Simulation summary

Within RPBE, monoclinic hafnium zirconium titanium oxide (HfZrTi2O8) [No. 8] (remark: doubtful: the cell may not be fully relaxed) is found to have an electron band mass of 0.84 m_e. Within PBE, an ultrathin sheet of WSSe (+3.2% biaxial strain in its plane) is found to have an electron band mass of 0.30 m_e.